Compound & Space group & System & Theory & Result \\
\hline
CsV2HS2 & P4/mmm & element: V & PBEsol+U+V & average linear-response Hubbard U 5.54 eV; average metal–ligand intersite Hubbard V from linear response 0.28 eV; d-orbital contribution to the valence band maximum from PBEsol+U+V 32 % \\
Fe2VO4 & Imma & element: Fe & PBEsol+U+V & average linear-response Hubbard U 6.79 eV; average metal–ligand intersite Hubbard V from linear response 1.03 eV; d-orbital contribution to the valence band maximum from PBEsol+U+V 35 % \\
AlVMo2O6 & R32 & element: Mo & PBEsol+U+V & average linear-response Hubbard U 4.50 eV; d-orbital contribution to the valence band maximum from PBEsol+U+V 63 % \\
AgMnCl3 & R3c & element: Mn & PBEsol+U+V & average linear-response Hubbard U 5.74 eV; average metal–ligand intersite Hubbard V from linear response 0.32 eV; d-orbital contribution to the valence band maximum from PBEsol+U+V 51 % \\
KV2F6 & P4/mmm & element: V & PBEsol+U+V & average linear-response Hubbard U 6.26 eV; average metal–ligand intersite Hubbard V from linear response 1.62 eV; d-orbital contribution to the valence band maximum from PBEsol+U+V 81 % \\
LiVO2 & P6_3mc & element: V & PBEsol+U+V & average linear-response Hubbard U 5.71 eV; average metal–ligand intersite Hubbard V from linear response 0.93 eV; d-orbital contribution to the valence band maximum from PBEsol+U+V 46 % \\
NaMnCl4 & R-3 & element: Mn & PBEsol+U+V & average linear-response Hubbard U 6.29 eV; average metal–ligand intersite Hubbard V from linear response 0.31 eV; d-orbital contribution to the valence band maximum from PBEsol+U+V 1 % \\
V2SbO6 & P4_2/mnm & element: V & PBEsol+U+V & average linear-response Hubbard U 6.63 eV; average metal–ligand intersite Hubbard V from linear response 1.29 eV; d-orbital contribution to the valence band maximum from PBEsol+U+V 27 % \\